Relaxed structures from a DFT study of interstitial V at the Frank partial of interstitial type in Si (Fd-3m)

They can include metastable forms and reference structures, such as a clean host or a free molecule. Learned potentials proposed many of the starting structures, and made any amorphous part.

The defect in the dipole's cell (Si624V, charge +1, net moment 2 μB), relaxed in r2SCAN:
625
Lattice="20.0514 -20.3168 -0.0005 20.2121 20.3168 -0.0013 0 0 15.3992" pbc="T T T"
Si 25.356 -12.403 0.014
Si 25.366 -10.062 0.047
Si 18.646 -9.758 0.016
Si 14.118 -9.155 0.005
Si 20.894 -9.015 0.033
Si 14.133 -6.764 0.041
Si 25.569 6.786 0.033
Si 18.798 9.021 0.033
Si 25.583 9.181 -0.002
Si 21.047 9.771 0.012
Si 14.329 12.412 0.022
Si 27.651 -9.539 0.086
Si 27.641 -7.162 0.092
Si 20.913 -6.665 0.067
Si 29.91 -6.603 0.087
Si 23.189 -5.984 0.081
Si 16.368 -5.894 0.062
Si 29.931 -4.223 0.107
Si 23.223 -3.608 0.111
Si 16.381 -3.515 0.11
Si 25.503 -2.912 0.128
Si 11.798 -2.808 0.117
Si 18.66 -2.736 0.114
Si 21.045 2.75 0.113
Si 27.895 2.842 0.089
Si 23.326 3.53 0.101
Si 16.456 3.605 0.128
Si 23.335 5.911 0.055
Si 16.498 5.982 0.09
Si 9.779 6.556 0.123
Si 18.777 6.67 0.068
Si 12.045 7.132 0.107
Si 12.041 9.51 0.084
Si 14.319 10.063 0.056
Si 25.463 -0.49 0.219
Si 18.715 -0.364 0.176
Si 20.992 0.378 0.168
Si 14.17 2.893 0.158
Si 9.761 4.16 0.171
Si 27.692 0.307 0.283
Si 14.179 0.473 0.27
Si 11.917 -0.293 0.422
Si 8.298 -1.338 1.474
Si 31.26 1.402 1.537
Si 6.01 -1.136 1.602
Si 33.645 -1.092 1.718
Si 5.954 1.125 1.66
Si 33.574 1.172 1.686
Si 3.843 1.954 1.747
Si 22.079 18.349 1.741
Si 19.744 -19.146 1.764
Si 17.563 -15.99 1.849
Si 6.381 -4.764 1.842
Si 8.501 -3.632 1.841
Si 35.773 -1.925 1.787
Si 37.81 1.985 1.751
Si 31.209 3.716 1.84
Si 33.329 4.821 1.846
Si 22.122 16.007 1.838
Si 19.932 19.16 1.766
Si 24.119 -16.064 1.873
Si 19.758 -15.204 1.862
Si 26.442 -13.258 1.939
Si 13.088 -13.176 1.874
Si 19.752 -12.874 1.901
Si 15.272 -12.215 1.894
Si 21.985 -12.153 1.918
Si 15.276 -9.86 1.927
Si 10.81 -9.562 1.893
Si 17.504 -9.011 1.945
Si 10.854 -7.184 1.888
Si 33.287 -4.703 1.903
Si 35.592 -4.231 1.883
Si 6.364 4.735 1.897
Si 28.845 7.227 1.889
Si 22.196 9.031 1.94
Si 28.888 9.606 1.89
Si 24.424 9.889 1.919
Si 17.701 12.157 1.918
Si 24.429 12.247 1.885
Si 19.935 12.885 1.897
Si 26.61 13.228 1.866
Si 19.926 15.217 1.859
Si 28.737 -10.452 2.016
Si 21.999 -9.821 1.955
Si 24.272 -9.206 1.974
Si 31.003 -7.529 1.996
Si 24.281 -6.85 2.003
Si 17.518 -6.651 1.983
Si 26.555 -6.249 2.017
Si 12.977 -6.024 1.969
Si 19.78 -5.88 1.997
Si 26.563 -3.858 2.043
Si 12.966 -3.589 2.032
Si 19.811 -3.517 2.035
Si 28.835 -3.304 2.029
Si 22.098 -2.79 2.045
Si 15.228 -2.733 2.042
Si 24.488 2.744 2.031
Si 19.891 3.53 2.034
Si 26.753 3.603 2.021
Si 19.92 5.894 1.996
Si 26.732 6.048 1.961
Si 13.112 6.202 2.037
Si 22.183 6.668 1.976
Si 15.39 6.828 2.012
Si 8.694 7.487 2.033
Si 15.409 9.193 1.979
Si 17.684 9.82 1.955
Si 10.956 10.415 2.012
Si 13.239 13.276 1.95
Si 28.796 -0.801 2.11
Si 22.131 -0.414 2.1
Si 24.401 0.346 2.141
Si 17.576 0.424 2.11
Si 17.601 2.8 2.055
Si 10.795 3.154 2.131
Si 13.074 3.796 2.074
Si 15.309 -0.339 2.168
Si 10.878 0.718 2.422
Si 8.826 -0.068 3.336
Si 5.03 -1.925 3.549
Si 30.863 0.383 3.569
Si 7.153 1.595 3.579
Si 34.649 1.963 3.589
Si 20.758 -18.341 3.692
Si 32.492 -1.511 3.692
Si 2.874 -1.159 3.655
Si 36.826 -1.131 3.686
Si 2.842 1.154 3.671
Si 36.804 1.183 3.663
Si 18.913 18.358 3.691
Si 20.833 -16 3.783
Si 23.051 -15.265 3.801
Si 16.476 -15.216 3.779
Si 23.078 -12.952 3.841
Si 16.436 -12.894 3.815
Si 18.649 -12.094 3.83
Si 11.958 -10.212 3.821
Si 9.705 -6.534 3.803
Si 5.176 -4.214 3.757
Si 9.725 -4.145 3.788
Si 32.176 -3.826 3.83
Si 7.447 3.879 3.819
Si 30.011 4.208 3.803
Si 34.517 4.255 3.769
Si 29.999 6.591 3.808
Si 32.135 7.745 3.805
Si 25.584 9.181 3.846
Si 27.74 10.257 3.816
Si 21.048 12.112 3.824
Si 27.782 12.621 3.795
Si 23.26 12.92 3.806
Si 16.608 12.963 3.839
Si 23.22 15.242 3.768
Si 16.627 15.278 3.799
Si 18.846 16.016 3.778
Si 25.359 -12.401 3.866
Si 25.366 -10.058 3.899
Si 18.65 -9.753 3.867
Si 27.654 -9.538 3.94
Si 14.121 -9.151 3.856
Si 20.898 -9.01 3.884
Si 27.631 -7.156 3.948
Si 14.134 -6.762 3.891
Si 20.92 -6.659 3.919
Si 23.199 -5.978 3.932
Si 16.37 -5.892 3.912
V 29.917 -1.757 3.929
Si 27.975 2.824 3.934
Si 23.329 3.528 3.947
Si 23.336 5.91 3.903
Si 16.498 5.981 3.94
Si 18.777 6.67 3.918
Si 25.57 6.786 3.88
Si 18.798 9.022 3.882
Si 12.041 9.513 3.94
Si 21.047 9.771 3.861
Si 14.32 10.059 3.902
Si 14.329 12.406 3.868
Si 29.923 -6.67 3.957
Si 29.837 -4.307 3.965
Si 23.242 -3.6 3.964
Si 16.383 -3.514 3.96
Si 25.531 -2.903 3.977
Si 11.798 -2.809 3.967
Si 18.662 -2.735 3.965
Si 25.602 -0.483 4.045
Si 18.718 -0.364 4.026
Si 20.997 0.378 4.018
Si 21.048 2.75 3.96
Si 14.17 2.893 4.008
Si 16.456 3.605 3.978
Si 9.76 4.16 4.021
Si 9.778 6.556 3.974
Si 12.044 7.133 3.959
Si 14.178 0.473 4.121
Si 27.919 0.261 4.162
Si 11.915 -0.294 4.272
Si 8.296 -1.337 5.323
Si 6.007 -1.135 5.451
Si 5.951 1.126 5.509
Si 33.796 1.176 5.549
Si 31.551 1.528 5.49
Si 19.744 -19.144 5.612
Si 35.849 -1.942 5.618
Si 33.747 -1.091 5.592
Si 3.84 1.954 5.597
Si 37.812 1.989 5.603
Si 22.078 18.35 5.588
Si 19.93 19.161 5.612
Si 24.119 -16.064 5.723
Si 17.566 -15.986 5.7
Si 19.761 -15.2 5.713
Si 13.106 -13.153 5.731
Si 15.286 -12.201 5.747
Si 10.81 -9.562 5.745
Si 10.854 -7.184 5.739
Si 6.381 -4.764 5.691
Si 33.29 -4.711 5.75
Si 35.6 -4.239 5.715
Si 8.499 -3.632 5.69
Si 31.237 3.791 5.736
Si 6.363 4.735 5.748
Si 33.356 4.852 5.714
Si 28.844 7.229 5.74
Si 28.887 9.607 5.741
Si 24.429 12.246 5.734
Si 19.935 12.885 5.745
Si 26.61 13.228 5.715
Si 19.927 15.216 5.705
Si 22.122 16.008 5.686
Si 26.442 -13.257 5.791
Si 19.757 -12.869 5.751
Si 21.992 -12.145 5.769
Si 15.283 -9.85 5.779
Si 22.009 -9.81 5.806
Si 24.284 -9.189 5.827
Si 17.51 -9.005 5.796
Si 17.522 -6.646 5.833
Si 12.977 -6.024 5.82
Si 19.785 -5.876 5.847
Si 26.765 3.591 5.849
Si 19.921 5.894 5.844
Si 26.736 6.04 5.8
Si 22.184 6.668 5.824
Si 22.197 9.03 5.788
Si 15.409 9.192 5.828
Si 17.684 9.821 5.804
Si 24.424 9.888 5.768
Si 17.701 12.157 5.766
Si 13.245 13.271 5.789
Si 28.739 -10.45 5.871
Si 31.007 -7.525 5.894
Si 24.301 -6.827 5.855
Si 26.581 -6.213 5.882
Si 26.595 -3.806 5.907
Si 12.966 -3.589 5.882
Si 19.817 -3.513 5.883
Si 22.107 -2.787 5.893
Si 15.228 -2.733 5.892
Si 22.167 -0.412 5.931
Si 24.499 2.741 5.868
Si 17.602 2.8 5.904
Si 19.892 3.53 5.881
Si 13.073 3.796 5.924
Si 13.111 6.202 5.888
Si 15.389 6.828 5.861
Si 8.695 7.488 5.884
Si 10.958 10.418 5.873
Si 28.877 -3.218 5.955
Si 15.309 -0.339 6.017
Si 24.455 0.342 5.956
Si 17.578 0.424 5.959
Si 10.794 3.154 5.981
Si 28.951 -0.712 6.18
Si 10.875 0.718 6.273
Si 8.822 -0.068 7.186
Si 30.916 0.148 7.238
Si 5.027 -1.924 7.399
Si 7.148 1.594 7.431
Si 20.754 -18.341 7.545
Si 32.539 -1.558 7.499
Si 2.871 -1.158 7.505
Si 36.847 -1.137 7.544
Si 2.84 1.155 7.522
Si 36.86 1.177 7.545
Si 34.728 1.973 7.489
Si 18.93 18.354 7.547
Si 20.834 -15.999 7.634
Si 16.488 -15.208 7.635
Si 5.175 -4.213 7.607
Si 9.723 -4.144 7.638
Si 34.535 4.262 7.632
Si 27.781 12.622 7.645
Si 23.22 15.242 7.616
Si 16.626 15.276 7.646
Si 18.847 16.013 7.625
Si 23.051 -15.264 7.651
Si 23.08 -12.95 7.691
Si 16.444 -12.889 7.669
Si 25.36 -12.396 7.716
Si 18.655 -12.089 7.682
Si 11.957 -10.213 7.673
Si 25.372 -10.053 7.75
Si 18.654 -9.75 7.718
Si 14.12 -9.152 7.707
Si 20.901 -9.006 7.734
Si 14.135 -6.762 7.742
Si 9.704 -6.533 7.653
Si 32.247 -3.851 7.683
Si 7.446 3.878 7.669
Si 29.972 4.212 7.665
Si 23.338 5.908 7.749
Si 29.987 6.595 7.666
Si 25.572 6.78 7.724
Si 32.129 7.743 7.657
Si 18.798 9.022 7.731
Si 25.584 9.178 7.693
Si 21.047 9.771 7.71
Si 14.32 10.06 7.749
Si 27.739 10.258 7.666
Si 21.048 12.112 7.673
Si 14.332 12.407 7.716
Si 23.26 12.92 7.655
Si 16.611 12.962 7.689
Si 27.657 -9.527 7.791
Si 27.651 -7.144 7.803
Si 20.923 -6.656 7.769
Si 29.915 -6.568 7.814
Si 23.201 -5.972 7.785
Si 16.37 -5.892 7.762
Si 23.241 -3.596 7.818
Si 16.384 -3.513 7.809
Si 25.525 -2.89 7.843
Si 11.797 -2.809 7.817
Si 18.664 -2.734 7.812
Si 21.052 2.75 7.805
Si 27.926 2.821 7.788
Si 23.334 3.525 7.788
Si 16.456 3.605 7.826
Si 16.498 5.981 7.789
Si 9.779 6.556 7.824
Si 18.777 6.67 7.766
Si 12.044 7.132 7.811
Si 12.042 9.511 7.795
Si 29.945 -4.171 7.853
Si 25.554 -0.471 7.922
Si 18.729 -0.363 7.868
Si 21.014 0.377 7.854
Si 14.17 2.893 7.857
Si 9.759 4.16 7.871
Si 27.831 0.279 8.041
Si 14.177 0.473 7.969
Si 11.915 -0.294 8.121
Si 8.291 -1.337 9.174
Si 31.414 1.392 9.228
Si 6.002 -1.136 9.304
Si 33.748 -1.096 9.419
Si 5.946 1.125 9.362
Si 33.698 1.167 9.356
Si 22.083 18.348 9.444
Si 19.765 -19.147 9.48
Si 6.378 -4.763 9.542
Si 8.498 -3.632 9.54
Si 35.85 -1.942 9.469
Si 3.834 1.953 9.451
Si 37.839 1.988 9.481
Si 22.122 16.006 9.536
Si 19.937 19.159 9.471
Si 24.119 -16.064 9.573
Si 17.573 -15.986 9.555
Si 19.766 -15.198 9.566
Si 26.443 -13.256 9.64
Si 13.089 -13.185 9.578
Si 19.761 -12.867 9.603
Si 15.273 -12.217 9.596
Si 21.994 -12.143 9.62
Si 15.277 -9.861 9.628
Si 10.808 -9.56 9.595
Si 17.505 -9.011 9.646
Si 10.854 -7.183 9.588
Si 33.328 -4.727 9.603
Si 35.622 -4.242 9.576
Si 31.205 3.687 9.558
Si 6.363 4.736 9.597
Si 33.322 4.809 9.559
Si 28.837 7.235 9.595
Si 22.196 9.03 9.637
Si 28.884 9.611 9.594
Si 24.423 9.887 9.615
Si 17.702 12.156 9.617
Si 24.428 12.246 9.583
Si 19.936 12.884 9.595
Si 26.608 13.229 9.565
Si 13.249 13.263 9.641
Si 19.926 15.215 9.555
Si 28.74 -10.447 9.719
Si 22.012 -9.808 9.656
Si 24.287 -9.184 9.676
Si 31.001 -7.503 9.722
Si 24.306 -6.821 9.706
Si 17.519 -6.65 9.683
Si 26.586 -6.206 9.729
Si 12.976 -6.024 9.669
Si 19.782 -5.878 9.697
Si 12.966 -3.589 9.731
Si 19.813 -3.515 9.734
Si 22.101 -2.787 9.745
Si 15.228 -2.733 9.74
Si 24.482 2.747 9.724
Si 19.893 3.53 9.727
Si 26.743 3.603 9.705
Si 19.921 5.894 9.693
Si 26.728 6.046 9.654
Si 13.113 6.2 9.737
Si 22.184 6.667 9.671
Si 15.39 6.828 9.711
Si 8.695 7.491 9.733
Si 15.41 9.193 9.677
Si 17.685 9.82 9.654
Si 10.956 10.435 9.717
Si 26.622 -3.799 9.755
Si 28.9 -3.157 9.802
Si 22.143 -0.41 9.79
Si 17.58 0.424 9.801
Si 24.416 0.351 9.825
Si 17.603 2.801 9.752
Si 10.795 3.153 9.83
Si 13.075 3.795 9.773
Si 15.311 -0.339 9.863
Si 28.847 -0.716 10.071
Si 10.877 0.717 10.121
Si 8.826 -0.069 11.034
Si 30.862 0.09 11.064
Si 5.025 -1.925 11.253
Si 32.53 -1.575 11.324
Si 7.152 1.594 11.278
Si 34.652 1.952 11.308
Si 20.757 -18.343 11.414
Si 2.868 -1.16 11.363
Si 36.838 -1.137 11.397
Si 2.842 1.153 11.383
Si 36.805 1.176 11.382
Si 18.923 18.356 11.401
Si 20.836 -16.001 11.486
Si 23.052 -15.264 11.501
Si 16.475 -15.219 11.482
Si 23.08 -12.951 11.541
Si 16.436 -12.898 11.517
Si 18.648 -12.094 11.53
Si 11.955 -10.219 11.52
Si 9.704 -6.532 11.503
Si 5.173 -4.214 11.458
Si 9.724 -4.143 11.488
Si 32.241 -3.866 11.519
Si 7.447 3.879 11.518
Si 29.97 4.185 11.495
Si 34.518 4.245 11.475
Si 29.99 6.575 11.506
Si 32.125 7.735 11.503
Si 25.581 9.182 11.544
Si 27.736 10.263 11.517
Si 21.047 12.112 11.525
Si 27.78 12.625 11.495
Si 23.26 12.919 11.506
Si 16.612 12.96 11.541
Si 23.217 15.241 11.469
Si 16.64 15.274 11.502
Si 18.855 16.013 11.48
Si 25.359 -12.397 11.565
Si 25.372 -10.055 11.598
Si 18.65 -9.754 11.567
Si 27.656 -9.528 11.638
Si 14.117 -9.156 11.555
Si 20.898 -9.009 11.583
Si 27.651 -7.147 11.648
Si 14.133 -6.765 11.591
Si 20.92 -6.659 11.618
Si 23.198 -5.973 11.633
Si 16.367 -5.894 11.611
Si 27.906 2.829 11.645
Si 23.32 3.531 11.642
Si 23.332 5.912 11.601
Si 16.499 5.983 11.639
Si 18.778 6.67 11.617
Si 25.565 6.787 11.576
Si 18.798 9.022 11.582
Si 12.041 9.513 11.635
Si 21.047 9.77 11.561
Si 14.322 10.056 11.601
Si 14.334 12.401 11.567
Si 29.915 -6.571 11.656
Si 29.932 -4.175 11.688
Si 23.24 -3.598 11.666
Si 16.38 -3.515 11.658
Si 25.525 -2.89 11.685
Si 11.798 -2.808 11.666
Si 18.657 -2.736 11.661
Si 18.713 -0.364 11.719
Si 20.989 0.379 11.705
Si 21.042 2.751 11.657
Si 14.172 2.892 11.707
Si 16.458 3.606 11.676
Si 9.76 4.16 11.72
Si 9.779 6.555 11.672
Si 12.044 7.133 11.656
Si 25.525 -0.468 11.783
Si 14.181 0.473 11.818
Si 27.784 0.306 11.91
Si 11.918 -0.294 11.97
Si 8.298 -1.337 13.023
Si 31.364 1.361 13.069
Si 6.01 -1.136 13.152
Si 5.958 1.125 13.212
Si 33.653 1.159 13.204
Si 19.725 -19.147 13.33
Si 35.826 -1.94 13.319
Si 33.717 -1.102 13.261
Si 3.849 1.954 13.301
Si 37.785 1.981 13.327
Si 22.07 18.35 13.299
Si 19.919 19.159 13.329
Si 24.12 -16.064 13.423
Si 17.564 -15.992 13.4
Si 19.759 -15.203 13.413
Si 13.083 -13.192 13.424
Si 15.267 -12.222 13.443
Si 10.808 -9.562 13.442
Si 10.854 -7.184 13.437
Si 6.379 -4.763 13.392
Si 33.324 -4.731 13.443
Si 35.617 -4.242 13.422
Si 8.499 -3.632 13.39
Si 31.192 3.667 13.397
Si 6.364 4.735 13.447
Si 33.311 4.799 13.402
Si 28.838 7.229 13.434
Si 28.885 9.607 13.439
Si 24.429 12.246 13.435
Si 19.934 12.885 13.448
Si 26.609 13.229 13.416
Si 19.924 15.217 13.412
Si 22.12 16.007 13.391
Si 26.443 -13.258 13.488
Si 19.755 -12.872 13.451
Si 21.989 -12.147 13.468
Si 15.273 -9.866 13.476
Si 22.007 -9.813 13.505
Si 24.283 -9.19 13.524
Si 17.501 -9.015 13.494
Si 17.515 -6.654 13.532
Si 12.976 -6.024 13.519
Si 19.776 -5.882 13.545
Si 19.92 5.894 13.545
Si 26.722 6.053 13.506
Si 22.183 6.668 13.525
Si 22.196 9.031 13.489
Si 15.409 9.195 13.53
Si 17.684 9.822 13.506
Si 24.423 9.887 13.468
Si 17.7 12.158 13.47
Si 13.246 13.259 13.49
Si 28.739 -10.452 13.565
Si 31.001 -7.519 13.558
Si 24.3 -6.828 13.553
Si 26.58 -6.215 13.573
Si 26.611 -3.808 13.599
Si 12.966 -3.589 13.581
Si 19.805 -3.519 13.581
Si 28.891 -3.175 13.64
Si 22.09 -2.791 13.59
Si 15.228 -2.733 13.591
Si 22.113 -0.414 13.638
Si 24.469 2.747 13.575
Si 17.602 2.8 13.604
Si 19.891 3.53 13.582
Si 26.727 3.614 13.553
Si 13.075 3.796 13.622
Si 13.112 6.202 13.584
Si 15.39 6.829 13.563
Si 8.695 7.488 13.581
Si 10.956 10.424 13.56
Si 15.309 -0.339 13.716
Si 24.372 0.349 13.668
Si 17.577 0.424 13.657
Si 10.795 3.154 13.679
Si 28.813 -0.729 13.902
Si 10.88 0.718 13.971
Si 8.829 -0.07 14.885
Si 30.808 0.076 14.933
Si 5.031 -1.925 15.099
Si 7.158 1.594 15.13
Si 20.759 -18.343 15.245
Si 32.489 -1.575 15.168
Si 2.876 -1.159 15.207
Si 2.844 1.153 15.222
Si 36.758 1.175 15.242
Si 34.591 1.947 15.173
Si 20.833 -16.002 15.333
Si 16.473 -15.222 15.327
Si 5.176 -4.214 15.308
Si 9.724 -4.144 15.337
Si 36.798 -1.139 15.257
Si 29.969 4.194 15.335
Si 34.515 4.244 15.315
Si 29.988 6.583 15.35
Si 32.125 7.738 15.349
Si 27.782 12.621 15.345
Si 23.22 15.242 15.318
Si 18.842 16.016 15.335
Si 18.894 18.359 15.259
Si 23.05 -15.267 15.35
Si 23.077 -12.954 15.39
Si 16.431 -12.9 15.364
Si 18.644 -12.098 15.379
Si 11.955 -10.216 15.368
Si 9.705 -6.533 15.352
Si 32.231 -3.87 15.358
Si 7.448 3.879 15.368
Si 27.739 10.258 15.365
Si 21.048 12.112 15.375
Si 23.26 12.92 15.356
Si 16.607 12.966 15.394
Si 16.622 15.281 15.359
